Calculated properties

- Ga2O3 in the amorphous phase, O atom (bonded to 3 Ga; 3.88 Å from the defect) at interstitial H (charge +1; as a hydroxyl; nearest metals Ga at 2.4 Å, Ga at 2.6 Å, Ga at 2.6 Å, Ga at 3.1 Å and Ga at 3.4 Å): LAK on r2SCAN geometries (remark: such values missed their lab check; a learned potential made the glass; includes a lasting rearrangement of the glass) quadrupole coupling C_Q of ¹⁷O 4.96 MHz
- amorphous InZnO_x (In/Zn = 1/3), O atom (bonded to 4 Zn; 2.54 Å from the defect) at an O vacancy holding one H (charge -1; as H on metal; the missing O was bonded to 4 Zn; nearest metals Zn at 1.3 Å, Zn at 1.7 Å, Zn at 1.7 Å, Zn at 2.8 Å and In at 3.3 Å): LAK on r2SCAN geometries (remark: such values missed their lab check; a learned potential made the glass; it may ionize in a larger cell; metals trap two of the electrons, and in HSE06 such forms are almost never as stable as charge +1; includes a lasting rearrangement of the glass) quadrupole coupling C_Q of ¹⁷O -1.57 MHz